DFT results

Q: What does BLYP give for the (111) surface of Tl2ReCl6 (Fm-3m) (22.5 Å film) (remark: not the ground state)?
A: The VBM depth below vacuum is 5.19 eV.

Q: What does HISS give for the (100) facet of ordered SrS0.2Se0.8 (I4/mmm, #139) (4.4 Å slab)?
A: The VBM depth below vacuum is 5.39 eV.

Q: What does HSE03 give for the (010) facet of LaAuS2 (C2/m, #12) (6.9 Å slab)?
A: The VBM depth below vacuum is 5.22 eV.

Q: What does optB86b-vdW give for a 2D sheet of RhPCl2 (P3m1, #156) (2L) (remark: doubtful)?
A: The VBM depth below vacuum is 7.06 eV.

Q: What does r²SCAN give for the (100) facet of ordered Ga0.2Al0.8Sb (I-4m2, #119) (8.7 Å slab)?
A: The VBM depth below vacuum is 5.04 eV.

Q: What does GGA-PBEsol give for a thin (11-20)-oriented layer of MgTi3O6 (thickness: approx. 8 Å, indexing: ordered cell)?
A: The VBM depth below vacuum is 4.08 eV.

Q: What does HSE give for the (100) surface of BaSF (C2/m) (11.7 Å film)?
A: The VBM depth below vacuum is 3.85 eV.

Q: What does rMS-RPBEl give for a 2D sheet of HfSSe (C2/c, #15) (2L)?
A: The VBM depth below vacuum is 5.89 eV.